crystal, method, remark, result
Pm-3m MgPd(110) on P63/mmc InSe(0001), r2SCAN+rVV10, this method failed a lab check: work of separation, work of separation 0.65 J/m²
CoAl(110)/Al-terminated AlB₂(0001) interface, r2SCAN+rVV10, -, work of separation 3.45 J/m²; work of adhesion (at most twice the metal's surface energy) 3.45 J/m²; contact angle 73 degrees; spacing 1.82 Å
Im-3m W(110) on C2/m Lu2Si2O7(110), r2SCAN+rVV10, this method failed a lab check: work of separation, work of separation 1.18 J/m²
pyrite-type RuSe₂(100) with a tetragonal CdZnTe₂(001) [zincblende (100)] overlayer, r2SCAN+rVV10, -, work of separation 0.97 J/m²; shortest distance across 2.48 Å; interface dipole -0.51 eV
6H SiC(0001)B with a hexagonal ZnO(10-10) overlayer, r2SCAN+rVV10, -, work of separation 3.59 J/m²; shortest distance across 1.66 Å; interface dipole -0.78 eV
cubic BaS(100) with a rhombohedral NaErS₂(10-14) overlayer, r2SCAN+rVV10, -, work of separation 0.44 J/m²; shortest distance across 2.96 Å; interface dipole 0.78 eV
P-4m2 CdZnTe2(112) [zincblende (110)] on P-3m1 MgI2(0001), r2SCAN+rVV10, -, work of separation 0.16 J/m²; shortest distance across 3.95 Å; interface dipole 0.14 eV
Ag(111)/NiGe(011) interface, r2SCAN+rVV10, -, work of separation 1.92 J/m²; work of adhesion (at most twice the metal's surface energy) 1.92 J/m²; contact angle 57 degrees; spacing 1.97 Å
hexagonal BN(0001) with a rhombohedral RhF₃(0001) overlayer, r2SCAN+rVV10, -, work of separation 0.45 J/m²; shortest distance across 2.20 Å; interface dipole 3.48 eV
β-Mo₂N(100) with a hexagonal TaB₂(10-11) overlayer, r2SCAN+rVV10, -, work of separation 3.11 J/m²; shortest distance across 2.19 Å; contact potential 0.47 eV
tetragonal Zr₃GeO₈(001) with a fcc Co(100) overlayer, r2SCAN+rVV10, this method failed a lab check: work of separation, work of separation 1.58 J/m²
R-3m NaN3(01-12) on I41/amd HfSiO4(101), r2SCAN+rVV10, -, work of separation 1.22 J/m²; shortest distance across 2.14 Å; interface dipole 0.27 eV